Computed values

- amorphous SiO2 with 4.1 F per nm², etch step (*O)2SiF2 + CF3(g) → (*O)SiF2(CF3) + *O• (CF3• breaking the Si-O back bond, from the Si side), at a site with one Si that starts bonded to F at 1.56, F at 1.58, O at 1.60 and O at 1.61 Å, whose 1.61 Å bond breaks, 1.45 nm² cell: transition-state theory on rev-vdW-DF2//r2SCAN+rVV10 (remark: r2SCAN+rVV10 missed its lab check on barriers; a lower path may exist; one patch of a glass that a learned potential made; one site of one small amorphous model; semilocal DFT tends to lower or remove radicals' barriers; the surface is metastable, as it has a lower form) log10 of the rate constant in s⁻¹ for passage from the adsorbed state through the TS at 25 °C -31.7, log10 of the rate constant in s⁻¹ for passage from the adsorbed state through the TS at 250 °C -13.0, log10 of the rate constant in s⁻¹ for passage from the adsorbed state through the TS at 600 °C -3.0